r2SCAN gives Li2Sr3Tl in P-3m1, No. 164 a V/N of 35.5 Å3/atom.

r2SCAN gives Sr4GaSi3 in Pmm2, No. 25 a V/N of 28.6 Å3/atom.

r2SCAN+rVV10 gives CdIrBr6 in C2/m, No. 12 a V/N of 32.4 Å3/atom.

r2SCAN+U gives Fe3B7O13F boracite a V/N of 9.3 Å3/atom.